First-principles data

| Formula | Space group | Theory | Result |
|---|---|---|---|
| Cr3Mn3B4 | Amm2 | r²SCAN | Cr 3d orbital occupancy per atom 5.2; normalized first moment of the occupied Cr 3d projected density of states about EF -2.72 eV; Mn 3d orbital occupancy per atom 5.7; normalized first moment of the occupied Mn 3d projected density of states about EF -2.67 eV; B 2p orbital occupancy per atom 2.6; normalized first moment of the occupied B 2p projected density of states about EF -4.71 eV |
| MnCa5O6 | C2/m | r²SCAN+U | Bader volume averaged over Ca sites 11.4 Å3; Bader volume averaged over Mn sites 11.1 Å3; Bader volume averaged over O sites 15.2 Å3 |
| Pt6MnLa2B | R-3m | r²SCAN | Bader volume averaged over La sites 20.4 Å3; Bader volume averaged over Mn sites 11.8 Å3; Bader volume averaged over Pt sites 21.4 Å3; Bader volume averaged over B sites 5.4 Å3 |
| YLaS3 | P21/m | r²SCAN+rVV10 | K/G 2.09; longitudinal sound velocity 5.31 km s⁻¹; transverse acoustic velocity 2.87 km s⁻¹; vm 3.21 km s⁻¹; Debye temperature θD 327 K; minimum lattice thermal conductivity 0.72 W m-1 K-1 |
| Al2Au8V | Cm | r²SCAN | plasma frequency 2.87 eV; √⟨v_F²⟩ 4.09 ×10⁵ m/s; figure of merit ρ0λ 26.9 ×10⁻¹⁶ Ω m²; ωp,min 2.39 eV; maximum plasma frequency 3.41 eV; product of bulk resistivity and mean free path (ρ0λ) along the optimal axis 20.1 ×10⁻¹⁶ Ω m² |
| MgTl2F8 | C2/m | r²SCAN | splitting of the top two valence bands 0.06 eV |
| In2Rh2Y | P21/m | r²SCAN | Y 4d orbital occupancy per atom 1.9; normalized first moment of the occupied Y 4d projected density of states about EF -2.58 eV; Rh 4d orbital occupancy per atom 8.5; normalized first moment of the occupied Rh 4d projected density of states about EF -2.15 eV; In 5s orbital occupancy per atom 1.1; normalized first moment of the occupied In 5s projected density of states about EF -6.08 eV |
| Cu3CrTe2S2 | Cmm2 | r²SCAN | formation energy from the elements -0.3 eV atom⁻¹ |